compound; symmetry; system; functional; remark; result
tetragonal AlIn2As2Sb; I-4m2; external pressure of 4.5 GPa; r2SCAN meta-GGA; without LO-TO splitting; highest Γ-point phonon frequency 350 cm^-1
orthorhombic indium sulfide (In2S3); Pbcn; -; GGA-PBEsol; -; lowest zone-center optical phonon frequency (negative if imaginary) 56.76 cm^-1
tetragonal intermetallic Mo2Rh; I4/mmm; -; GGA-PBEsol; -; "basal-plane resistivity scaling figure of merit (ρ0λ) 8.360 10⁻¹⁶ Ω m²; ρ0λ along c 11.85 10⁻¹⁶ Ω m²"
MgCd3S3Se; P3m1; +1.2% biaxial strain in the (0001) plane; AM05; -; computed band gap 1.13 eV
tetragonal scandium aluminum nitride (ScAl5N6); P-4m2; biaxially strained by +0.8% in the (110) plane; GW (G0W0@r2SCAN); -; computed lowest direct bandgap 4.217 eV
monoclinic rubidium ruthenium oxide (Rb4RuO4); C2/m; under +3.38% shear between [100] and [010]; GGA-PBEsol; -; "maximum spin magnetic moment on a single atom 1.027 μ_B; strain energy 0.565 meV per atom; stress in shear 0.256 GPa"
tetragonal Ba4Ge3O10; I4/mmm; uniaxially strained by -1.5% along [110]; GGA-PBEsol; without LO-TO splitting; highest Γ-point phonon frequency 579 cm^-1
cubic magnesium lutetium oxide (MgLu3O); Pm-3m; -; rev-vdW-DF2; -; average DOS within approximately ±0.2 eV of the Fermi level 0.531 states/eV per atom